DFT results

KCd2AlTe4 (potassium cadmium aluminum telluride) [I-42m]
functional: r2SCAN
ε_∞ (r2SCAN): 7.29

Cu3VTe4 (copper vanadium telluride) [P-43m], temperature: 600, bands: hse06, carriers: holes, doping: 19
functional: r2SCAN's bands fitted to HSE06's (with spin-orbit coupling)
SOC-included HSE06 gap of the input bands: 1.14 eV